## SrPbTeO₆ (No. 149)
TASK results
electron band mass: 0.60 mₑ

## PbZn₂O₃ (No. 71)
mBJ results
electron band mass: 0.77 mₑ

## Li₂TlGaSe₄ (No. 121), +4.5% shear, axes [001] and [110]
PBEsol results
electron band mass: 0.12 mₑ

## C9H5N (P-1), +0.75% biaxial strain in the (001) plane
rVV10 results
electron band mass: 2.02 mₑ